triclinic S3Sb16Se21 [P-1], substitutional K impurity at the Sb site (K_Sb) by the study of a defect (r2SCAN+rVV10, along one configuration coordinate) => Huang-Rhys factor of the defect 93.7
monoclinic PdSe3Si [C2/m] by r²SCAN => average volume per atom 31.3 Å³ per atom
(103) tetragonal BeCdTe2 surface [I-42d] by r2SCAN+rVV10 => surface energy γ 0.59 J m-2
(210) tetragonal H2S3Si2 surface [P-421c] by r2SCAN+rVV10 => surface energy γ 0.16 J m-2